DFT results

Crystal & Space group & Case & Theory & Remark & Result \\
\hline
Sr2Rh5Ge4 & Fmmm & neutral Ge-on-Rh antisite (site 3 of 3), 33-atom cell & DFT-PBEsol & - & density of states within about 0.4 eV of the Fermi level 0.405 states/eV per atom \\
Rb5Hg19 & I4/m & substitutional aluminum impurity at the mercury site (4-fold site), 1-in-19 replacement & DFT (r2SCAN) & - & density of states within about 0.4 eV of the Fermi level 0.380 states/eV per atom \\
Sr4Mg3Al & P4/mmm & neutral magnesium monovacancy (14-fold site), 32-atom supercell & DFT (r2SCAN) & - & density of states within about 0.4 eV of the Fermi level 0.765 states/eV per atom \\
Ca3Au4Zn2In2 & P-3m1 & neutral indium on the gold site (8-fold site), 33-atom supercell & DFT (r2SCAN) & - & density of states within about 0.4 eV of the Fermi level 0.457 states/eV per atom \\
W7Mo5 & Cmmm & neutral tungsten monovacancy (site 1 of 3), 24-atom supercell & DFT-PBEsol & - & density of states within about 0.4 eV of the Fermi level 0.599 states/eV per atom \\
Fe12Ga2SiGe & I4/mmm & - & DFT (r2SCAN) & - & density of states within about 0.4 eV of the Fermi level 0.740 states/eV per atom; spin polarisation near the Fermi level -46.52 %; largest spin moment on one atom 2.569 μB \\
V7Ru & Im-3m & neutral vanadium monovacancy (next to 8 V), 32-atom supercell & DFT-PBEsol & - & density of states within about 0.4 eV of the Fermi level 1.214 states/eV per atom \\
PdNiGe & P4/nmm & substitutional gallium impurity at the nickel site, 25% Ga substitution & DFT-PBEsol & - & density of states within about 0.4 eV of the Fermi level 0.539 states/eV per atom \\
V6IrGe & Pm-3 & - & hybrid DFT (HSE06) & - & density of states within about 0.4 eV of the Fermi level 0.666 states/eV per atom \\
Ti2Mo6CN3 & C2 & substitutional oxygen impurity at the nitrogen site (next to 6 Mo), 1-in-9 replacement & DFT (r2SCAN) & - & density of states within about 0.4 eV of the Fermi level 0.461 states/eV per atom \\
Sc8C2N3 & C2/m & - & DFT-PBEsol & doubtful: the average over energy may be far from the value at the Fermi level itself, and can even change the other way & density of states within about 0.4 eV of the Fermi level 0.555 states/eV per atom \\
La2IrPd3Ga4 & P-4m2 & neutral palladium self-interstitial, 30-atom supercell & DFT (r2SCAN) & - & density of states within about 0.4 eV of the Fermi level 0.544 states/eV per atom \\
Ca2Ni3AlSi4 & P-4m2 & Hg substituting for Al, 1 in 4 & HISS & - & density of states within about 0.4 eV of the Fermi level 0.280 states/eV per atom \\
LaIrZn & P31m & substitutional gallium impurity at the zinc site, 1-in-9 replacement & hybrid DFT (HSE06) & - & density of states within about 0.4 eV of the Fermi level 0.399 states/eV per atom \\
Ta5Ni4P4 & P-1 & Co substituting for Ni, 1 in 8 & OFR2 & - & density of states within about 0.4 eV of the Fermi level 0.449 states/eV per atom \\
MgNiSi3 & C2/m & Cu substituting for Ni, 1 in 10 & DFT (LDA) & - & density of states within about 0.4 eV of the Fermi level 0.251 states/eV per atom \\
A15 Mo3Ge & Pm-3n & substitutional nickel impurity at the germanium site, 25% Ni substitution & DFT (LDA) & - & density of states within about 0.4 eV of the Fermi level 0.595 states/eV per atom \\
rhombohedral LaCuO3 & - & - & r2SCAN+SOC & - & density of states within about 0.4 eV of the Fermi level 0.249 states/eV per atom \\
MgRh4ZnGa2 & P4/mmm & - & optPBE-vdW & - & density of states within about 0.4 eV of the Fermi level 0.326 states/eV per atom \\
GeCSi6 & Cmm2 & - & r2SCAN+rVV10 & - & density of states within about 0.4 eV of the Fermi level 0.058 states/eV per atom \\
NbSiC2 & Pmn2_1 & neutral niobium monovacancy, 32-atom supercell & vdW-DF-C09 & - & density of states within about 0.4 eV of the Fermi level 0.293 states/eV per atom \\
ScTi2Al4 & I4/mmm & substitutional hafnium impurity at the titanium site, 1-in-8 replacement & DFT (r2SCAN) & - & density of states within about 0.4 eV of the Fermi level 0.808 states/eV per atom \\
AuCu6Sn5 & Pm & neutral tin on the copper site (next to 1 Au, 2 Cu and 5 Sn), 24-atom supercell & hybrid DFT (HSE06) & - & density of states within about 0.4 eV of the Fermi level 0.283 states/eV per atom \\
Heusler NbRu2Al & - & substitutional antimony impurity at the ruthenium site, 6.25% Sb substitution & vdW-DF & - & density of states within about 0.4 eV of the Fermi level 0.465 states/eV per atom \\